Computed values

Calculations on MgGa5O8 [F-43m] with OFR2 yield an enthalpy of formation of -1.96 eV per atom.
With MACE-MPA-0+D3(BJ) (machine-learned potential), we obtain for yttrium orthoaluminate (YAlO3) [Pnma] an enthalpy of formation of -3.58 eV per atom. In the lab, YAlO3 (Pnma) shows a formation enthalpy of -3.7589 eV/atom (perovskite, 298 K).